| Crystal | Space group | Case | Method | Result |
|---|---|---|---|---|
| Co4Fe3Ge2 | P-3m1 | (01-12) surface plane | r2SCAN | surface energy 2.43 J m⁻² |
| trirutile CoSb2O6 | - | - | r2SCAN | area fraction of {001} facets in the Wulff shape 5 % |